1. *AlH(CH3)2 decomposition to *AlH(CH3) + *CH3 over the Al-terminated (110) facet of Al3Ti already covered by 8.6 Br adatoms per nm², cell cross-section 1.4 nm^2: harmonic transition-state theory on rev-vdW-DF2 (remark: this method missed its lab check on clean surfaces' barriers; the surface itself rearranges; the layer rearranges into a lower form than its reference; an adsorbed state may be short-lived; the layer has a lower arrangement that the search missed; the barrier may be far too high, as the path may not begin at the reactant's lowest pose; counts from the reactant's rearranged layer; may include a further rebuilding of the surface; only an estimate, as no saddle converged) log10 of the forward rate constant in s⁻¹ at 200 °C -4.5, log10 of the forward rate constant in s⁻¹ at 300 °C -1.8, log10 of the forward rate constant in s⁻¹ at 400 °C 0.1